Within DFT-r2SCAN, F on O's site next to a vacancy of O in monoclinic HfO2 in P21/c (on the O site with 4 Hf neighbours at a mean 2.20 Å and the O site with 3 Hf neighbours at a mean 2.08 Å, net spin 1 μB at charge +2 and 0 μB at charge +1, in a metastable form at charge +2) (remark: the pair isn't bound at some charges; such values missed their lab check) is found to have a free-to-bound emission linewidth at 0 K (electron capture in charge state +2) of 0.47 eV.